Simulation summary

| compound | symmetry | theory | remark | formation energy referenced to the I-42m phases of AgCuAl₂S₄ and AgCuSc₂S₄ [meV/atom] |
|---|---|---|---|---|
| AgCuScAlS₄ | No. 82 | B1WC | doubtful: it includes the strain energy of another functional's geometry | -5.582 |